Computed values

We ran Stillinger-Weber (force field) on cadmoselite (CdSe) and found that its elastic constant C44 is 28.93 GPa, its Poisson's ratio (Voigt–Reuss–Hill average) is 0.255, its longitudinal wave speed cL in a polycrystal is 4.074 km s⁻¹, its aggregate shear-wave velocity VS is 2.335 km s⁻¹ and its Debye temperature from elastic constants is 255.3 K. When it is measured, the C44 is 13.15 GPa (wurtzite, single crystal, 298 K, adiabatic), the Poisson's ratio is 0.37, the longitudinal speed of sound is 3.86 km/s (single crystal, 300 K, piezoelectrically active mode), the transverse speed of sound is 1540 m/s (hexagonal, class 6mm, piezoelectrically stiffened shear mode v4D) and the Debye temperature is 180 K.

When S1 Te1 Zn2 (No. 156) is calculated with PET-OMAD-S (machine-learned potential), the G_VRH is 26.09 GPa, the Hill Young's modulus EH is 68.18 GPa, the elastic constant C11 is 98.02 GPa, the elastic constant C12 is 43.60 GPa, the elastic constant C13 is 32.02 GPa and the elastic constant C33 is 118.7 GPa.

When Al5 Mo1 Ti1 W1 (No. 123) is calculated with DFT-PBEsol, the bulk modulus B0 is 145 GPa.

We ran DFT-PBEsol on Al1 Ga1 Sb2 (No. 115) (under 6 GPa) and found that its lowest Γ-point phonon frequency excluding acoustic modes (imaginary reported as negative) is 34.32 cm-1, its lattice thermal conductivity at 300 K, averaged over x, y and z is 17.17 W/mK, its basal-plane (⊥ c) lattice thermal conductivity at T = 300 K is 17.51 W/mK, its κL,c(300 K) is 16.49 W/mK and its orientation-averaged phonon thermal conductivity at 300 K for isotopically pure material is 17.42 W/mK.